Task: estimate the PET-MAD-S 1.6 (machine-learned potential) result for NbZr2HfO8 (Pmm2, no. 25) (ε_[100] = -1.5%, uniaxial).
Answer: ΔE vs. the undeformed cell 2.151 meV per atom and uniaxial stress σ (positive in tension) -4.241 GPa

Task: estimate the MACE-MPA-0 (machine-learned potential) result for Al3CuTi2 (Cm, no. 8) ((010)-plane biaxial strain: +1.5%).
Answer: ΔE vs. the undeformed cell 2.928 meV per atom and mean biaxial stress (tension positive) 1.984 GPa

Q: What does PET-OMAD-S (machine-learned potential) give for cubic TiSrO3 (Pm-3m, no. 221) ((001)-plane biaxial strain: +1%)?
A: The ΔE vs. the undeformed cell is 2.617 meV per atom and the mean biaxial stress (tension positive) is 3.495 GPa.

Task: estimate the SevenNet-l3i5 (machine-learned potential) result for MoN (P6_3/mmc, no. 194) ((0001)-plane biaxial strain: +0.8%).
Answer: ΔE vs. the undeformed cell 2.292 meV per atom and mean biaxial stress (tension positive) 4.394 GPa

Task: estimate the DFT (PBE) result for ordered In0.5Ga0.5Te (I222, no. 23) ([100] axis strained by +2%, remaining dimensions unchanged).
Answer: ΔE vs. the undeformed cell 1.816 meV per atom and uniaxial stress σ (positive in tension) 1.068 GPa

Task: estimate the MACE-MPA-0 (machine-learned potential) result for Hf4AgZnAl6 (C2/m) (+3% shear strain between [010] and [100]).
Answer: ΔE vs. the undeformed cell 4.057 meV per atom and shear stress 2.480 GPa

Task: estimate the PET-MAD-S 1.6 (machine-learned potential) result for SnCs2Br3I3 (R3m, no. 160) ((11-20)-plane biaxial strain: -2%).
Answer: ΔE vs. the undeformed cell 2.307 meV per atom and mean biaxial stress (tension positive) -0.504 GPa

Q: What does PBEsol+D3 give for ordered In0.5Ga0.5P0.5As0.5 (Cm, no. 8) ((001)-plane biaxial strain: -2.25%)?
A: The ΔE vs. the undeformed cell is 9.063 meV per atom and the mean biaxial stress (tension positive) is -2.757 GPa.

Task: estimate the non-SCC DFTB (tight binding) result for β-SiC ((001)-plane biaxial strain: -1%).
Answer: ΔE vs. the undeformed cell 3.015 meV per atom and mean biaxial stress (tension positive) -4.681 GPa

Q: What does DFT (PBE) give for Sr2ZrSnO6 (I4/m) (+2% biaxial strain in the (110) plane)?
A: The ΔE vs. the undeformed cell is 10.25 meV per atom and the mean biaxial stress (tension positive) is 5.598 GPa.

Q: What does DFT (PBE) give for ScAgSe2 (I4_1/amd, no. 141) (ε_[110] = +1%, uniaxial)?
A: The ΔE vs. the undeformed cell is 0.387 meV per atom and the uniaxial stress σ (positive in tension) is 0.554 GPa.

Q: What does rev-vdW-DF2 give for GeBiSbTe4 (R3m, no. 160) (strained +1.5% in shear between [1-100] and [11-20])?
A: The ΔE vs. the undeformed cell is 0.630 meV per atom and the shear stress is 0.415 GPa.

Q: What does DFT (r2SCAN) give for hexagonal LiO (P63/mmc) (-1.5% biaxial strain in the (0001) plane)?
A: The ΔE vs. the undeformed cell is 3.194 meV per atom and the mean biaxial stress (tension positive) is -3.902 GPa.

Q: What does DFT (PBE) give for BiBa2SbS6 (C2/m, no. 12) (ε_[100] = +4.5%, uniaxial)?
A: The ΔE vs. the undeformed cell is 7.118 meV per atom and the uniaxial stress σ (positive in tension) is 1.777 GPa.

Q: What does DFT (PBEsol) give for ZrBa2Te4 (I4/mmm, no. 139) ((001)-plane biaxial strain: -2.4%)?
A: The ΔE vs. the undeformed cell is 12.51 meV per atom and the mean biaxial stress (tension positive) is -2.318 GPa.

Q: What does MACE-MPA-0 (machine-learned potential) give for TiHfN (Cmmm, no. 65) (ε_[010] = -2.4%, uniaxial)?
A: The ΔE vs. the undeformed cell is 7.634 meV per atom and the uniaxial stress σ (positive in tension) is -7.573 GPa.

Task: estimate the DFT (PBEsol) result for ordered W0.5Mo0.5Se0.5TeS0.5 (P3m1, no. 156) ((0001)-plane biaxial strain: +1.5%) (remark: doubtful: it includes the strain energy of another functional's geometry).
Answer: ΔE vs. the undeformed cell 7.104 meV per atom

Task: estimate the EAM (force field) result for Ni2Pd (C2/c, no. 15) ((010)-plane biaxial strain: -0.8%).
Answer: ΔE vs. the undeformed cell 1.276 meV per atom and mean biaxial stress (tension positive) -2.087 GPa

Q: What does PET-OMat-S (machine-learned potential) give for CrLuO3 (Pnma, no. 62) ((001)-plane biaxial strain: +3%) (remark: not the ground state)?
A: The ΔE vs. the undeformed cell is 19.45 meV per atom and the mean biaxial stress (tension positive) is 9.108 GPa.

Task: estimate the DFT (PBE) result for ordered Cd0.5Zn0.5S0.5Se0.5 (P3m1, no. 156) ((0001)-plane biaxial strain: +1.2%).
Answer: ΔE vs. the undeformed cell 1.831 meV per atom and mean biaxial stress (tension positive) 1.152 GPa

Task: estimate the DFT-LDA result for ordered Na2S0.5Se0.5 (P4/mmm, no. 123) ((001)-plane biaxial strain: +1%).
Answer: ΔE vs. the undeformed cell 0.900 meV per atom and mean biaxial stress (tension positive) 0.601 GPa

Q: What does DFT (PBEsol) give for Sr2AlTaO6 (P4/mmm) (+2% biaxial strain in the (001) plane)?
A: The ΔE vs. the undeformed cell is 11.09 meV per atom and the mean biaxial stress (tension positive) is 7.394 GPa.

Task: estimate the BLYP result for GeSiN2O (Cc, no. 9) (ε_[010] = +1%, uniaxial).
Answer: ΔE vs. the undeformed cell 0.710 meV per atom and uniaxial stress σ (positive in tension) 1.626 GPa

Task: estimate the DFT (PBE) result for alpha-cristobalite SiO2 ([001] axis strained by -1.5%, remaining dimensions unchanged).
Answer: ΔE vs. the undeformed cell 0.764 meV per atom and uniaxial stress σ (positive in tension) -0.705 GPa